First-principles data

LDA gives Sb2 Zn1(1 0 0) surface (space group P43212) (8.9 Å film) (remark: doubtful: it includes the strain energy of another functional's geometry) a surface energy γ of 0.56 J m-2.
HSE06@PBE predicts that ordered Hg0.5Mg0.5Te(11-20) surface (space group R3m) (6.9 Å film) has a calculated E_gap of 1.98 eV.
r²SCAN+SOC gives In2 La3 Mg3 Pd1(10-10) surface (space group P-62m) (6.6 Å film) (remark: doubtful: it includes the strain energy of another functional's geometry) a surface energy γ of 1.02 J m-2.
GGA-PBEsol predicts that As1 S1 U1(1 0 0) surface (space group P4/nmm) (9.5 Å film) has a surface energy γ of 1.34 J m-2.
LC-ωPBE gives Mg2NF (space group Fd-3m) a median energy of optical transitions of 15.45 eV.
PET-OMAD-S (machine-learned potential) gives Al5 As1 Se3 Te1 (space group Imm2) a max. Γ phonon freq. (computed cell) of 273.0 cm⁻¹.
r²SCAN predicts that Pt at the Au position (8-fold site) in Au3 Bi1 Mg4 (space group R-3m) (16.7% Pt) has a D(E) averaged from about 0.4 eV below to about 0.4 eV above E_F of 0.280 states/eV per atom.
rMS-RPBEl gives SnGeSi8 (space group Cm) a calculated E_gap of 0.47 eV.
PET-OMAD-S (machine-learned potential) predicts that Br2 Cl4 Cs2 Te1(1 0 0) surface (space group I4/mmm) (3.8 Å film) has a surface energy γ of 0.09 J m-2.
r²SCAN predicts that B1 Rh3 Sn1(1 0 0) surface (space group P4/mbm) (11.4 Å film) has a D(E) averaged from about 0.2 eV below to about 0.2 eV above E_F of 0.408 states/eV per atom.
HSE03 predicts that ordered Sc0.25In0.25Ga0.5N(0 1 0) surface (space group C2/m) (7.8 Å film) has a VBM depth below vacuum of 4.72 eV.
GGA-PBEsol predicts that Li at the In position in In1 Pd3 (space group Pm-3m) (1 in 8) has a D(E) averaged from about 0.4 eV below to about 0.4 eV above E_F of 0.791 states/eV per atom.
HSEsol predicts that neutral antisite Sc on the Y sublattice in O4 Sc2 Y1 (space group Cmcm) (42-atom cell) has a D(E) averaged from about 0.4 eV below to about 0.4 eV above E_F of 0.132 states/eV per atom.
GGA-PBEsol gives the (110) surface of Sb2OS2 (space group Cmc21) (14.8 Å film) an electron affinity χ of 4.07 eV.
r²SCAN predicts that Co1 Ni2 Zn1(1 1 0) surface (space group P4/mmm) (5.3 Å film) has a magnetic moment of 0.77 μ_B/atom.
HISS predicts that Ga8P3As5 (space group P2) has a calculated max. energy gap near E_F of 2.294 eV and a calculated energy separation between the highest filled and lowest empty states of 2.294 eV.